DFT results

Hg6CdSeS6 in Imm2 / PET-OMat-S+D3(BJ) (machine-learned potential) / ΔEf: -0.2 eV atom⁻¹
Sr8AuAs5 in I-4, Ca substituting for Sr (site 2 of 2), 1 in 16 / r2SCAN / a-axis length: 9.491 angstrom / cell length c: 9.405 angstrom / mean dopant-site bond length (CN = 10): 3.405 angstrom / relative change in mean atomic volume: -0.963 %
A15 SnNb3 / r²SCAN+rVV10 / DOS near EF (about ±0.4 eV): 1.086 states/eV per atom
Fe6AlGaB in P-6 / LDA / DOS near EF (about ±0.4 eV): 0.770 states/eV per atom / spin polarization ratio near the Fermi energy: -29.11 % / maximum spin magnetic moment on a single atom: 2.183 Bohr magnetons
Ge10SnSi3C2 in Cm / PBEsol / ΔEf: 0.3 eV atom⁻¹
TiAu9 in C2/m / PBEsol+DMFT / max. long-lived d moment (PM state): 0.314 Bohr magnetons / highest instantaneous on-site magnetic moment of the d electrons: 1.685 Bohr magnetons / mass enhancement m*/m: 1.151
Sn6Au2Mn(100) slab in Immm, 9.0 Å film / HSE06 / DOS near EF (about ±0.2 eV): 0.391 states/eV per atom / spin polarization ratio near the Fermi energy: -2.14 % / maximum spin magnetic moment on a single atom: 4.390 Bohr magnetons
BiCu3S4(010) slab in Pmn21, 13.0 Å film / HSE06 / E_vac − EF: 5.1 eV